Crystal; Theory; Result
Ir substituting for one Rh atom at a depth of 0.2 Å in Al/Rh-terminated RhAl(110); rev-vdW-DF2; "perpendicular height of iridium measured from the outermost atoms of the clean surface -0.19 Å; Ir off-centering distance 0.00 Å; r(Ir–nearest Al) 2.50 Å; r(Ir–nearest Rh) 2.97 Å; Bader charge of the iridium atom -2.38 e; Δr_max (host atoms) 0.03 Å"
Ir substituting for one Co atom at a depth of 0.2 Å in Al/Co-terminated CoAl(110); rev-vdW-DF2; "perpendicular height of iridium measured from the outermost atoms of the clean surface -0.12 Å; Ir off-centering distance 0.09 Å; r(Ir–nearest Al) 2.47 Å; r(Ir–nearest Co) 2.85 Å; Bader charge of the iridium atom -2.73 e; Δr_max (host atoms) 0.07 Å"
Ir_W in W(100) (site depth 1.5 Å); rev-vdW-DF2; "perpendicular height of iridium measured from the outermost atoms of the clean surface -1.25 Å; Ir off-centering distance 0.40 Å; r(Ir–nearest W) 2.57 Å; Bader charge of the iridium atom -1.09 e; Δr_max (host atoms) 0.47 Å"